Simulation summary

Crystal, Symmetry, Case, Functional, Remark, Specific surface energy [J/m²], lab value
hafnium phosphide Hf3P, Cmcm, (010)-oriented surface, r²SCAN, -, 2.04, -
tungsten boride WB, Fm-3m, (100)-oriented surface, r²SCAN, -, 1.13, -
lutetium hafnium gallium carbide Lu2Hf4Ga3C3, Cmcm, (010)-oriented surface, r²SCAN, perhaps lowered by a distortion, 1.79, -
magnesium zirconium oxide MgZr3O, Pm-3m, (100)-oriented surface, r²SCAN, -, 1.40, -
tantalum gallium nitride Ta5Ga2N, I4/mmm, (103)-oriented surface, r²SCAN, -, 2.12, -
tantalum nickel boride Ta8Ni7B6, P-6, "(10-12)-oriented surface, spin polarization neglected", r²SCAN, -, 2.41, -
PdInSn, Fmmm, (110) surface, r²SCAN, -, 0.71, -
palladium phosphide Pd3P, Pnma, (201)-oriented surface, r²SCAN, -, 1.26, -
(110)-oriented PbHg3CdZn4Sn3O16 surface, P1, -, r²SCAN, -, 0.79, -
titanium iridium silicide TiIr5Si, P4/mmm, (113)-oriented surface, r²SCAN, -, 2.51, -
scandium aluminum oxide Sc6Al2O, Fm-3m, (311)-oriented surface, r2SCAN+rVV10, -, 1.69, -
Ti-Ir-Ga compound Ti2Ir5Ga, P4/mmm, (201)-oriented surface, r²SCAN, -, 2.31, -
high tridymite (SiO2), -, (10-10)-oriented surface, r²SCAN, -, 1.81, "SiO2 (quartz, P3121): surface energy = 1.03 J/m² (single crystal, (10-10) face, fracture surface energy)"
cadmium oxide CdO, Fm-3m, (100)-oriented surface, r2SCAN+rVV10, -, 0.98, "CdO (Fm-3m): mean surface energy = 0.5 J/m² (rough surface enthalpy from heat of dissolution of powder, heat of solution calorimetry)"
(311)-oriented ZB GaAs surface, -, -, r²SCAN, -, 0.90, "GaAs (F-43m): surface energy = 0.76 J/m² (single crystal, (110) face, double cantilever beam)"
chromium boride Cr5B6, Cmmm, "(111)-oriented surface, spin polarization neglected", GGA-PBEsol, -, 2.87, -